Computed values

Crystal, Symmetry, System, Functional, Remark, Result, expt.
K₅Te₃, I4/m, "neutral Li in an interstitial position, 32-atom supercell, K-rich conditions", DFT (PBE), doubtful, E_f -1.05 eV, -
Al₃Pt₂, P-3m1, "(10-10) face, 10.9 Å thick film", DFT (PBEsol), -, D(E) averaged from about 0.2 eV below to about 0.2 eV above EF 0.290 states/eV per atom, -
SnPtS2Se2, C2/m, -, PBE+D3(BJ), -, unit-cell parameter a 12.22 Å; unit cell dimension b 3.731 Å; unit cell dimension c 6.416 Å; calculated density 7.009 g cm⁻³; average nearest-neighbour interatomic distance 2.472 Å; lattice angle β of the conventional cell 119.7 deg, -
cubic zirconium oxysulfide, -, "substitutional Cl impurity at the S site, 1 out of 8", WC, doubtful: it includes the strain energy of another functional's geometry, substitution energy E_sub 0.63 eV, -
Cu2As, P4/nmm, "(100) surface, 5.6 Å film", MACE-MPA-0 (machine-learned potential), -, E_surf 0.74 J/m^2, -
C (carbon), Fmmm, "N substitutional, 1 out of 48", r2SCAN+rVV10, -, unit-cell parameter a 2.452 Å; unit cell dimension b 4.247 Å; mean distance between the dopant and its 3 nearest neighbours 1.404 Å, -
ordered In₀.₂₅Ga₀.₂₅Al₀.₅N, Pm, -, SCAN, -, calculated largest eigenvalue gap in the neighborhood of the Fermi level 2.264 eV; calculated energy of the lowest unoccupied state relative to the highest occupied state 2.264 eV, -
ordered BiSbS₀.₅Te₀.₅Se₂, Pm, "two-dimensional structure, 2-layer slab", DFT-LDA, -, calculated Eg 0.35 eV, -
In2Ga2Te2SeS, -, sheet, r2SCAN meta-GGA, -, mixing enthalpy ΔH_mix with respect to In₄Te₂SeS and Ga₄Te₂SeS in the same 2D structure 9.445 meV/atom, -
C15 Pt₂Ca, -, "substitutional Hf impurity at the Ca site, 1 out of 8", PET-MAD-S 1.6 (machine-learned potential), -, substitution energy E_sub 0.84 eV, -
ordered Al₀.₅Ga₁.₅BP₃, Pm, "substitutional C impurity at the P site (site 6 of 6), 16.7% C doping", DFT (PBE), -, unit-cell parameter a 6.395 Å; unit cell dimension b 3.326 Å; unit cell dimension c 8.988 Å; mean distance between the dopant and its 4 nearest neighbours 1.931 Å; relative variation of the volume per atom -9.047 %, -
cubic strontium fluoride, Fm-3m, "(111) face, 13.3 Å thick film", DFT (PBEsol), -, ionization potential (IP) 7.75 eV, "SrF2 (Fm-3m): ionisation energy = 10.96 eV (printed as work function, Fermi energy plus half the gap)"